First-principles data

Formula & Space group & Functional & Result \\
\hline
C$_{12}$H$_{12}$Ag$_{2}$N$_{8}$Zn & P$\bar{4}$2$_{1}$c & r2SCAN+rVV10 & formation enthalpy -0.02 eV atom⁻¹ \\
Ca$_{5}$GeZn$_{4}$ & P4/mmm & r2SCAN & Im ε$_{inter}$ at ħω = 0.5 eV 76; Im ε$_{inter}$ at ħω = 0.75 eV 23; Im ε$_{inter}$ at ħω = 1 eV 13; Im ε$_{inter}$ at ħω = 1.25 eV 10; Im ε$_{inter}$ at ħω = 1.5 eV 7.2; Im ε$_{inter}$ at ħω = 2 eV 9.3 \\
SSe$_{2}$SiTl$_{2}$ & C2/m & r2SCAN+rVV10 & valence-band separation E$_{v1}$ − E$_{v2}$ 0.02 eV \\
HfCeCa2N4 & No. 10 & r2SCAN & hole eff. mass (2° from a) 0.41 m_0; hole eff. mass (b direction) 0.75 m_0; hole effective mass at 2° from the normal to the ab plane 1.6 m_0 \\
Na$_{3}$Ni$_{2}$O$_{6}$Sc & C2/m & r2SCAN+U & hole eff. mass (7° from a) 3.8 m_0; hole eff. mass (b direction) 9.7 m_0; hole effective mass at 7° from the normal to the ab plane 18 m_0 \\
Pd$_{8}$SeZn$_{2}$ & Immm & r2SCAN & unscreened Drude plasma frequency ħω_p 3.79 eV; minimum unscreened plasma energy over polarizations 3.56 eV; plasmonic figure of merit −ε′/ε″ at 633 nm 0.19; absorptance averaged over the solar spectrum in the opaque limit 39 %; luminous transmittance of a 10 nm thick film 24 %; hyperbolic bandwidth 0.00 eV \\
GaNi$_{8}$ & I4/mmm & r2SCAN & hyperbolic bandwidth 0.00 eV; mean imaginary part of the interband dielectric function from 800 to 2500 nm 41 \\
Rb2Pd4U6S17 & P4/mnc & r2SCAN & magnitude of m$_{s}$(U) with SOC 1.74 Bohr magnetons; total spin moment (SOC included) 11.32 μB per formula unit \\
Al$_{5}$Cu$_{4}$Pd & P4/mmm & r2SCAN & Bader partial charge averaged over Pd sites -1.97 e; Bader partial charge averaged over Cu sites -1.39 e; Bader partial charge averaged over Al sites 1.51 e \\
ordered Cd$_{0.5}$Zn$_{0.5}$O & Pmn2$_{1}$ & r2SCAN & electron occupation of the 4d subshell per cadmium atom 9.9; occupied Cd 4d band centre relative to the VBM -6.85 eV; electron occupation of the 3d subshell per zinc atom 9.9; occupied Zn 3d band centre relative to the VBM -4.52 eV; electron occupation of the 2p subshell per oxygen atom 5.4; occupied O 2p band centre relative to the VBM -2.54 eV \\
C$_{7}$HClKNO$_{4}$ & P2$_{1}$/c & r2SCAN+rVV10 & energy above the hull (EAH) 339 meV/atom; atomization energy per atom 5.55 eV atom⁻¹; ρ 2.01 g/cm3 \\
CrLaOS$_{2}$ & Pnma & r2SCAN & magnetic moment 0.60 μB per atom \\